DFT results

[DFT (r2SCAN)] NaNi2CoO4 in Cmmm, (021) surface (remark: on (021), next to Co and O): energy barrier for dissociating gaseous H2 on the surface (r²SCAN) = 0.14 eV, kinetic barrier to dissociation of surface-bound H2 with the r2SCAN meta-GGA = 0.24 eV, r2SCAN transition-state energy for H2 dissociation = 0.14 eV, r2SCAN dissociative adsorption energy of H2 (adjacent fragments) = -0.31 eV
[vdW-DF3-opt2] BiSe2 in C2/m, monoclinic: ρ = 7.39 g cm⁻³, energy above the convex hull of competing phases = 24 meV per atom
[DFT (r2SCAN)] Ni7Si16 in Fm-3m, cubic, non-spin-polarized: volume = 13.3 Å³ per atom
[DFT (r2SCAN)] La3BC2N (010) in Cmcm, orthorhombic: surface formation energy = 0.80 J/m^2